Calculated properties

Q: What does DFT (r2SCAN) give for ZnO in P63mc (wurtzite structure, under a constant hydrostatic tension of 2 GPa, in shear on (0001) along [1-100], other stresses relaxed, stress and strain counted from the hydrostatic state)?
A: The smallest zinc–oxygen separation at maximum stress between atoms that were neighbours at zero strain is 1.96 Å and the maximum Zn–O bond length at peak stress (bonds as defined in the unstrained crystal) is 2.07 Å.